First-principles data

When an Ir_In center in cubic In₂O₃ (charge +3, spin 3/2, on the In site with 6 O at a mean 2.18 Å, about S6 symmetry, nucleus: Ir with 6 O at 1.93 Å, part of the defect and with the most spin) is calculated with hybrid DFT (HSE06), the site spin magnetisation (Voronoi-cell integration) is 1.641 electrons, the l = 0 projected spin population in the atom's PAW sphere is 0.104 electrons, the p-projected spin magnetization within the atom's PAW sphere is 0.010 electrons, the d-orbital spin population in the atom's PAW sphere is 1.661 electrons and the N_f↑ − N_f↓ in the atom's PAW sphere is -0.001 electrons.
When a Sb_Si-Se_Si pair in Si (charge 0, spin 1/2, about C3v symmetry, nucleus: Si with 4 Si at 2.34 to 2.36 Å, 5.79 Å from the atom with the most spin, mean of 3 alike) is calculated with DD-PBE0 on HSE06 geometries (remark: probably depends on the cell's size), the site spin magnetisation (Voronoi-cell integration) is 0.006 electrons.